First-principles data

Calculations on the (001) La3Ga2Ge4 surface (C2/m, monoclinic) (8.5 Å film) with HISS yield a calculated bandgap of 0.00 eV.